Simulation summary

We ran DFT-r2SCAN on a Si vacancy with added 3 H near the interface of SiO2 on the polar faces of 4H-SiC (0.7 Å into the 4H-SiC from interface 1, the Si face, (0001), of 4H-SiC against SiO2) (remark: one site in one model; this method missed its lab check) and found that its O-H bond length, charge state 0 is 0.962 Å, its harmonic ν(O-H) at charge state 0 is 3806 cm-1, its anharmonic O-H stretch LVM frequency, charge state 0 is 3634 cm-1, its O-D stretch frequency in the harmonic approximation, charge state 0 is 2771 cm-1 and its anharmonic O-D LVM wavenumber, q = 0 is 2679 cm-1.